Simulation summary

an O vacancy with added 2 H near the interface of SiO2 on the polar faces of 4H-SiC, 0.7 Å into the amorphous SiO2 from interface 2, the C face, (000-1), of 4H-SiC against SiO2 by TASK (remark: one site in one model; shallow levels aren't counted) → stable charge across the gap of 4H-SiC 0.00 e